First-principles data

formula & space group & case & theory & calculated widest DOS gap near the Fermi level EF [eV] & calculated E_LUMO − E_HOMO [eV] \\
\hline
ordered Sc0.125Ga0.5Al0.375N & Cm & point defect Sn_Ga (site 4 of 4), 1/8 substitution & DFT (PBEsol) & 2.261 & 0.000 \\